First-principles data

Pca2₁ ZrO2 ((101) film, -2% biaxial strain, homogeneous switching via the tetragonal phase) was studied in r²SCAN (remark: not checked against measurements), where its half the switched polarization along c equals 56.4 μC/cm2.
wz-ZnS (stress-free, uniform polarization reversal through the layered hexagonal structure) was studied in GGA-PBEsol, where its half the switched polarization along c equals 64.4 μC/cm2.